Relaxed structures from a DFT study of the aqueous cleavage of the Si-O bond of Si-OH at a corner of the cube Si8O12, whose other corners bear H (a cluster model of SiO2) by HF2⁻; 3 further explicit waters

They can include metastable forms and fragments. Learned potentials proposed many of the starting structures.

The reactants' complex (2 F, 15 H, 16 O and 8 Si atoms, charge -1, singlet), relaxed in B3LYP-D4 in a continuum of water:
41
pbc="F F F"
O 1.143 3.952 0.556
Si 1.554 3.743 -1.009
O 2.928 2.868 -1.085
Si 3.749 1.52 -0.671
O 3.63 1.297 0.94
Si 2.743 0.996 2.275
O 1.685 2.219 2.496
Si 0.555 3.229 1.897
O -0.772 2.374 1.488
Si -1.454 1.047 0.834
O -1.407 1.171 -0.803
Si -0.461 1.56 -2.085
O 0.357 2.928 -1.758
O 0.593 0.344 -2.339
Si 1.744 -0.641 -1.726
O 3.089 0.241 -1.44
O 1.217 -1.273 -0.327
Si 0.75 -1.168 1.231
O 0.524 -2.614 1.884
O 1.914 -0.392 2.069
O -0.611 -0.267 1.281
F -1.255 -3.952 0.786
F -5.4 -3.685 1.208
O -3.343 -2.444 1.009
O -3.021 -1.306 -1.47
O -1.095 -3.236 -1.735
H 1.755 5.04 -1.648
H 5.152 1.658 -1.052
H 3.62 0.882 3.437
H 0.212 4.24 2.893
H -2.844 0.934 1.263
H -1.302 1.744 -3.264
H 2.048 -1.698 -2.685
H -0.198 -3.206 1.462
H -2.549 -3.053 0.972
H -3.311 -1.955 0.149
H -4.524 -3.165 1.113
H -2.59 -0.439 -1.404
H -1.128 -3.574 -0.799
H -2.291 -1.948 -1.661
H -1.408 -3.972 -2.282

The products' complex (2 F, 15 H, 16 O and 8 Si atoms, charge -1, singlet), relaxed in B3LYP-D4 in a continuum of water:
41
pbc="F F F"
O -2.031 3.129 1.555
Si -0.874 3.863 0.672
O -0.785 3.146 -0.791
Si -0.739 1.798 -1.702
O -1.891 0.766 -1.191
Si -2.453 -0.24 -0.039
O -2.93 0.65 1.244
Si -2.586 1.81 2.337
O -1.422 1.263 3.343
Si 0.06 0.628 3.565
O 1.188 1.686 3.052
Si 1.752 2.676 1.883
O 0.562 3.692 1.428
O 2.19 1.774 0.595
Si 1.908 0.608 -0.5
O 0.725 1.081 -1.523
O 1.388 -0.735 0.29
Si 0.2 -1.377 1.178
O -1.833 -2.26 -2.829
O -1.225 -1.209 0.451
O 0.182 -0.732 2.656
F 0.494 -2.936 1.328
F 1.773 -3.129 -2.404
O 3.553 -2.91 -0.532
O 0.639 -1.177 -3.653
O -0.355 -4.198 -1.409
H -1.188 5.28 0.516
H -0.947 2.128 -3.108
H -3.569 -1.036 -0.529
H -3.783 2.147 3.101
H 0.271 0.299 4.97
H 2.897 3.431 2.381
H 3.119 0.295 -1.248
H -1.041 -1.783 -3.162
H 0.498 -3.806 -1.759
H 3.167 -2.284 0.097
H 2.869 -2.982 -1.255
H 1.126 -1.902 -3.162
H 0.815 -0.368 -3.15
H -1.442 -2.951 -2.252
H -0.284 -4.132 -0.445

An intermediate (2 F, 15 H, 16 O and 8 Si atoms, charge -1, singlet), relaxed in B3LYP-D4 in a continuum of water:
41
pbc="F F F"
O -2.064 3.476 1.387
Si -0.58 4.042 1.021
O -0.286 3.784 -0.562
Si 0.035 2.642 -1.69
O -1.213 1.611 -1.789
Si -2.335 0.589 -1.16
O -3.069 1.388 0.076
Si -3.043 2.17 1.498
O -2.467 1.186 2.667
Si -1.262 0.115 2.971
O 0.125 0.96 3.195
Si 1.249 1.904 2.489
O 0.536 3.251 1.909
O 1.938 1.089 1.256
Si 1.859 0.583 -0.296
O 1.385 1.839 -1.235
O 0.762 -0.594 -0.452
Si -0.43 -1.477 0.332
O -0.798 -3.017 -0.235
O -1.686 -0.79 -0.675
O -1.11 -0.882 1.724
F 0.811 -2.238 1.3
F 1.417 -3.581 -3.618
O 3.085 -3.24 0.277
O 0.464 -0.98 -3.35
O 1.258 -4.385 -1.377
H -0.516 5.474 1.305
H 0.263 3.294 -2.978
H -3.348 0.344 -2.193
H -4.389 2.613 1.856
H -1.584 -0.601 4.207
H 2.268 2.269 3.47
H 3.187 0.146 -0.725
H -1.536 -2.999 -0.862
H 1.355 -3.937 -2.633
H 3.609 -2.54 -0.142
H 2.333 -2.775 0.709
H 0.471 -0.861 -2.384
H 0.808 -1.885 -3.484
H 0.47 -3.95 -0.958
H 2.027 -4.038 -0.852

An intermediate (2 F, 15 H, 16 O and 8 Si atoms, charge -1, singlet), relaxed in B3LYP-D4 in a continuum of water:
41
pbc="F F F"
O -1.299 3.76 1.148
Si 0.065 3.994 0.286
O -0.066 3.218 -1.143
Si -0.464 1.841 -1.927
O -1.904 1.318 -1.376
Si -2.775 0.602 -0.192
O -2.928 1.661 1.044
Si -2.211 2.736 2.038
O -1.253 1.95 3.094
Si -0.171 0.717 3.227
O 1.294 1.302 2.768
Si 2.157 2.072 1.626
O 1.332 3.386 1.113
O 2.396 1.072 0.358
Si 1.668 -0.048 -0.587
O 0.676 0.717 -1.633
O 0.808 -1.054 0.342
Si -0.685 -1.482 0.915
O -0.873 -2.708 -0.515
O -2.024 -0.746 0.284
O -0.626 -0.512 2.316
F -0.749 -2.835 1.828
F 1.062 -4.178 -0.972
O 1.407 -2.922 -3.238
O -1.049 -1.75 -2.992
O 2.72 -3.429 0.931
H 0.265 5.422 0.055
H -0.546 2.104 -3.362
H -4.107 0.278 -0.699
H -3.229 3.497 2.758
H -0.083 0.345 4.641
H 3.447 2.492 2.17
H 2.698 -0.772 -1.331
H -1.044 -2.293 -1.409
H 2.121 -3.74 0.203
H 2.163 -2.322 -3.148
H 1.356 -3.413 -2.371
H -0.153 -2.116 -3.208
H -1.668 -2.25 -3.544
H -0.08 -3.35 -0.664
H 2.351 -2.565 1.169
